Simulation summary

GaP in F-43m, cubic, Li occupying an interstitial site at an APB on the (110) plane, after sliding sideways from the ideal structure, charge +1, relative to its lowest site in the bulk / r2SCAN (VASP) (remark: not checked against measurements) / E_seg (0.9 Å from the fault midplane, coordinated by 5 Ga + 5 P) 0.150 eV / E_seg (1.1 Å from the fault midplane, coordinated by 3 P + 1 Ga) 0.139 eV / E_seg (1.9 Å from the fault midplane, coordinated by 3 P + 3 Ga) 0.721 eV / E_seg (2.9 Å from the fault midplane, coordinated by 4 Ga + 6 P) 0.168 eV / site energy ΔE for 4-fold P coordination, 2.9 Å from the central plane of the planar defect 0.116 eV / site energy ΔE for 4-fold P coordination, 4.8 Å from the central plane of the planar defect -0.012 eV
BP in F-43m, cubic, Tl_B at the (111) CTB, a rotation twin, charge 0, relative to its site in the bulk / HSE06 on r2SCAN geometries (VASP) (remark: not checked against measurements) / site energy at 1.0 Å from the fault center toward the anion face (hexagonal stacking) -0.224 eV / segregation energy in a cubic-stacked layer 1.6 Å from the fault centre towards the cation face -0.133 eV
Rh in Fm-3m, cubic, solute element Sn at the (111)-oriented free surface, unreconstructed, with the B step (close-packed, with a triangular microfacet), on the vicinal (332) surface with terraces 12.3 Å wide, one Sn per 8.0 Å of step, relative to Sn in place of a top-layer Rh atom in the terrace's middle / DFT-PBEsol (remark: not checked against measurements) / site energy E_site of an impurity substituting for a host Rh atom in the step-edge row -0.42 eV / E_site (solute replacing top-layer Rh at the step foot) 0.93 eV / site energy as a step-attached adatom (extra Rh atom referenced to the bulk) -0.16 eV / E_site (solute adatom on the terrace, μ_Rh = E_bulk per atom) 0.64 eV
Mo in Im-3m, cubic, solute element Pd at the (110)-oriented free surface, unreconstructed, with the step along [1-11], on the vicinal (5 4 -1) surface with terraces 11.5 Å wide, one Pd per 8.1 Å of step, relative to Pd in place of a top-layer Mo atom in the terrace's middle / RPBE on rescaled PBEsol geometries (remark: not checked against measurements) / site energy E_site of an impurity substituting for a host Mo atom in the step-edge row -0.32 eV / E_site (solute replacing top-layer Mo at the step foot) 0.63 eV / site energy as a step-attached adatom (extra Mo atom referenced to the bulk) -0.38 eV / E_site (solute adatom on the terrace, μ_Mo = E_bulk per atom) -0.12 eV